Task: estimate the HSE06 hybrid DFT result for CdZn7S7Se in P3m1.
Answer: theoretical direct band gap 1.840 eV and median optical transition energy E_med 7.185 eV

Q: What does HSE06 hybrid DFT give for TiTaCo3Ir in R3m?
A: The theoretical E_gap is 0.0 eV.

Task: estimate the RPA@r2SCAN result for WPtNi6 in P4/mmm.
Answer: formation energy 0.0 eV per atom

Q: What does r2SCAN meta-GGA give for MnWP2 in P63/mmc (remark: doubtful)?
A: The volume is 14 Å³ per atom.

Task: estimate the r2SCAN+D3(BJ) result for CH7P7O4 in Pc ((100)-plane biaxial strain: -1%).
Answer: E(ε) − E(0) 0.220 meV per atom and average in-plane stress (σ_xx + σ_yy)/2 (tensile > 0) -0.283 GPa

Task: estimate the HSE12 result for NbVO5 in P4/nmm.
Answer: theoretical direct band gap 3.478 eV

Q: What does MS-PBEl give for HfCo7 in P-6m2?
A: The D(E) averaged from about 0.2 eV below to about 0.2 eV above E_F is 0.922 states/eV per atom, the spin polarisation in the vicinity of the Fermi level is -65.16 % and the maximum site-projected spin moment is 1.798 μ_B.

Task: estimate the mBJ result for LuHf2NbO8 in I-4m2.
Answer: hole conductivity effective mass (directional harmonic mean) 5.091 m₀

Q: What does r2SCAN+rVV10 give for CdPbHg4Se2Te4 in C2?
A: The formation energy is -0.3 eV per atom.

Q: What does MACE-MPA-0 (machine-learned potential) give for CsSrP in P4/nmm (on the lattice of CsCaP)?
A: The K_0 is 43 GPa.

Q: What does HSE06 hybrid DFT give for SrCa3MgIn3 in R-3m (R-3m ordering, 50% unlike pairs)?
A: The D(E) averaged from about 0.4 eV below to about 0.4 eV above E_F is 0.421 states/eV per atom.

Task: estimate the PET-OMat-S (machine-learned potential) result for MnCo4Ga5 in P4/mmm.
Answer: formation energy -0.2 eV per atom

Task: estimate the r2SCAN meta-GGA result for Pt3AgCu4 in Pmm2 (-1% uniaxial deformation along [010]).
Answer: longest center-to-vertex distance in the Cu coordination polyhedron 2.845 angstrom and mean transverse strain ε_trans 0.421 %

Task: estimate the r2SCAN meta-GGA result for ordered Sn0.5Ge0.5O2 in Cmmm ((100)-plane biaxial strain: -1.2%).
Answer: hole conductivity effective mass (directional harmonic mean) 1.336 m₀, E(ε) − E(0) 5.824 meV per atom and average in-plane stress (σ_xx + σ_yy)/2 (tensile > 0) -6.902 GPa

Task: estimate the rev-vdW-DF2 result for HgSnS in Cmcm (at 0.5 GPa).
Answer: volume 26 Å³ per atom

Q: What does r2SCAN meta-GGA give for Mn2Ni2Al7 in C2/m (remark: doubtful: the cells may be in different spin or electronic states, so their differences needn't come from the stated change)?
A: The mass density is 4.732 g/cc, the mean nearest-neighbor separation is 2.360 angstrom, the a is 5.959 angstrom, the lattice parameter b is 7.852 angstrom, the lattice parameter c is 6.381 angstrom and the conventional unit cell angle β is 101.9 degrees.

Task: estimate the mBJ result for Sr2CaMgCl8 in Cmmm ((100)-plane biaxial strain: -1%).
Answer: theoretical E_gap 6.5 eV

Task: estimate the MS-B86bl result for PbSe in Pm-3m (at 2 GPa) (remark: doubtful).
Answer: D(E) averaged from about 0.2 eV below to about 0.2 eV above E_F 0.434 states/eV per atom

Task: estimate the r2SCAN meta-GGA result for Ba4Co in Fdd2.
Answer: D(E) averaged from about 0.2 eV below to about 0.2 eV above E_F 1.003 states/eV per atom

Task: estimate the SOGGA11 result for Cd6Rh2Pt in P-3m1.
Answer: theoretical E_gap 0.0 eV

Q: What does DFT (PBEsol) give for TaNb5C6 in R32 (remark: doubtful: the cells may differ in a second way, such as a distortion that only some of them made, so their differences needn't come from the stated change)?
A: The formation energy is -0.4 eV per atom.

Task: estimate the DFT (PBEsol) result for Mn6CN2 in P-31m (under 5 GPa).
Answer: a 4.696 angstrom, lattice parameter c 4.319 angstrom, mass density 7.441 g/cc, mean nearest-neighbor separation 1.902 angstrom, smallest first-neighbour distance of manganese 1.900 angstrom and longest center-to-vertex distance in the Mn coordination polyhedron 1.918 angstrom

Q: What does DFT (PBEsol) give for MnFe3Si4 in R3 ((0001)-plane biaxial strain: -0.8%) (remark: doubtful: the smearing may have much effect on the result)?
A: The maximum site-projected spin moment is 0.495 μ_B.

Task: estimate the PBEsol+SOC result for FeIr3 in P63/mmc (remark: not the ground state).
Answer: D(E) averaged from about 0.2 eV below to about 0.2 eV above E_F 1.244 states/eV per atom, maximum site-projected spin moment 2.272 μ_B and highest atom-resolved orbital moment m_L in absolute value 0.128 μ_B